{"compound": "Tc2H", "space_group": "P-3m1", "method": "r2SCAN", "mean ε2 over 800–2500 nm (interband only, no Drude term)": 27}
{"compound": "Cu2EuSiS4", "space_group": "I-42m", "method": "r2SCAN", "mean net atomic charge of Eu from Bader analysis [e]": 1.53, "mean net atomic charge of Cu from Bader analysis [e]": 0.51, "mean net atomic charge of Si from Bader analysis [e]": 2.69, "mean net atomic charge of S from Bader analysis [e]": -1.31}
{"compound": "Co2V3WP6O24", "space_group": "P1", "method": "r2SCAN+U", "cell volume per atom [Å^3/atom]": 12.2}
{"compound": "niobium oxynitride (NbON)", "space_group": "P1", "method": "r2SCAN", "electron mass 18° off the a-axis [m_e]": 1.4, "electron mass 27° off the [1−1−1] direction [m_e]": 2.0, "electron mass 17° off the [01−1] direction [m_e]": 2.4}
{"compound": "AlZn2LaGe", "space_group": "P4/nmm", "method": "r2SCAN", "mean net atomic charge of La from Bader analysis [e]": 1.45, "mean net atomic charge of Zn from Bader analysis [e]": -0.61, "mean net atomic charge of Al from Bader analysis [e]": 0.74, "mean net atomic charge of Ge from Bader analysis [e]": -0.96}
{"compound": "C32H40N2O4", "space_group": "P1", "method": "r2SCAN+SOC", "spin splitting ΔEVB [meV]": 0.00, "spin splitting of the conduction band [meV]": 0.00}
{"compound": "LaCuO3", "space_group": "Pbcm", "method": "r2SCAN", "c-axis electron effective mass [m_e]": 1.4, "electron effective mass me* along the a direction [m_e]": 4.4, "electron effective mass along b [m_e]": 9.4}
{"compound": "Ti2TaBi", "space_group": "P4/mmm", "method": "r2SCAN", "L*": 78, "redness (a*)": -3, "b* (CIELAB color)": 3, "chroma C*": 4}